Simulation summary

Pt5 Se6 Te4 (P3m1), at 1.5 GPa; BEEF-vdW; average volume per atom 22.9 Å³/atom